[DFT (r2SCAN)] trigonal WVCN (No. 156), uniaxially strained by -0.8% along [11-20]: density of states within about 0.2 eV of the Fermi level = 0.177 states/eV per atom, mean Fermi velocity = 2.843 10⁵ m/s, energy relative to the unstrained cell = 1.170 meV/atom, uniaxial stress, positive in tension = -5.016 GPa